DFT results

PBEsol gives As at the N position in B1 YN (1/27 substitution) a substitutional energy of 3.17 eV.

MS-PBEl gives Ge at the Ga position (next to 1 Ga and 3 Se) in ordered In0.25Ga0.75Se0.5S0.5 in P-3m1, No. 164 (1/18 substitution) (remark: doubtful: it includes the strain energy of another functional's geometry) a substitutional energy of 1.78 eV.